Simulation summary

Q: What does PET-OMat-S (machine-learned potential) give for Mo2V(001) surface [I4/mmm] (4.6-Å-thick slab)?
A: The surface energy per unit area is 3.1 J m⁻².

Q: What does PET-OMAD-S (machine-learned potential) give for the (001) surface of Pt3Si [Pnma] (13.8 Å film)?
A: The surface energy per unit area is 1.9 J m⁻².

Task: estimate the WC result for the (001) surface of MgRuO4 [P21/c] (7.5 Å film) (remark: doubtful: it includes the strain energy of another functional's geometry).
Answer: surface energy per unit area 1.3 J m⁻²

Q: What does PET-MAD-S 1.6 (machine-learned potential) give for CuLa3(100) surface [Imm2] (3.6-Å-thick slab)?
A: The surface energy per unit area is 0.9 J m⁻².

Q: What does rev-vdW-DF2 give for Ag2Au5(001) surface [C2/c] (11.2-Å-thick slab) (remark: doubtful: it includes the strain energy of another functional's geometry)?
A: The surface energy per unit area is 1.3 J m⁻².

Q: What does MS1 give for the (110) surface of MgRuGa [I4mm] (6.7 Å film) (remark: doubtful: it includes the strain energy of another functional's geometry)?
A: The surface energy per unit area is 1.6 J m⁻².

Task: estimate the MACE-MPA-0 (machine-learned potential) result for Ag5Ca6Ir(100) surface [Cmmm] (7.6-Å-thick slab).
Answer: surface energy per unit area 0.6 J m⁻²

Q: What does r2SCAN+rVV10 give for CuNiZr2(010) surface [P21/m] (4.1-Å-thick slab)?
A: The surface energy per unit area is 2.1 J m⁻².

Q: What does revTPSS give for HgMgTe2(11-20) surface [R3m] (9.2-Å-thick slab) (remark: doubtful: it includes the strain energy of another functional's geometry)?
A: The surface energy per unit area is 0.2 J m⁻².

Q: What does HSEsol give for the (010) surface of monoclinic wolframite-type CuWO4 [P2/c] (5.5 Å film) (remark: not the ground state; doubtful: it includes the strain energy of another functional's geometry)?
A: The surface energy per unit area is 0.4 J m⁻².

Q: What does r²SCAN give for Ag9Cu(101) surface [P4/m] (6.8-Å-thick slab)?
A: The surface energy per unit area is 1.1 J m⁻².

Task: estimate the MACE-MPA-0 (machine-learned potential) result for Au2CuSc3(101) surface [P4/mmm] (9.4-Å-thick slab).
Answer: surface energy per unit area 1.3 J m⁻²

Q: What does r²SCAN give for the (001) surface of SrPo [Fm-3m] (13.5 Å film)?
A: The surface energy per unit area is 0.3 J m⁻².

Q: What does r²SCAN give for Ba3Bi2Na3P(10-10) surface [P-62m] (21.7-Å-thick slab)?
A: The surface energy per unit area is 0.6 J m⁻².

Q: What does r2SCAN+D3(BJ)-ATM give for F3HgNa(11-20) surface [R3c] (11.7-Å-thick slab)?
A: The surface energy per unit area is 0.4 J m⁻².

Task: estimate the LDA result for the (100) surface of Nb3Si2 [P4/mbm] (16.8 Å film) (remark: doubtful: it includes the strain energy of another functional's geometry).
Answer: surface energy per unit area 2.8 J m⁻²

Q: What does GGA-PBEsol give for the (110) surface of B2 RhGa [Pm-3m] (4.2 Å film)?
A: The surface energy per unit area is 1.7 J m⁻².

Task: estimate the r²SCAN result for AgAu4Pd4(100) surface [I4/mmm] (12.7-Å-thick slab).
Answer: surface energy per unit area 1.5 J m⁻²

Q: What does vdW-DF2 give for Cl6CsInMn(11-20) surface [P312] (9.8-Å-thick slab) (remark: doubtful: it includes the strain energy of another functional's geometry)?
A: The surface energy per unit area is 0.2 J m⁻².

Task: estimate the optB88-vdW result for Nb3RuTa2(010) surface [Cmmm] (20.4-Å-thick slab) (remark: doubtful: it includes the strain energy of another functional's geometry).
Answer: surface energy per unit area 2.5 J m⁻²

Task: estimate the GGA-PBEsol result for IrMnMoSi(110) surface [F-43m] (4.2-Å-thick slab) (remark: doubtful).
Answer: surface energy per unit area 2.5 J m⁻²

Q: What does HSE give for Mg3S2Se(100) surface [Immm] (7.4-Å-thick slab)?
A: The surface energy per unit area is 0.8 J m⁻².

Task: estimate the PET-OMat-S (machine-learned potential) result for AgIn2SnSr(100) surface [I4mm] (4.6-Å-thick slab).
Answer: surface energy per unit area 0.5 J m⁻²

Q: What does r2SCAN+rVV10 give for Au2MnZn(110) surface [Fm-3m] (6.6-Å-thick slab)?
A: The surface energy per unit area is 1.3 J m⁻².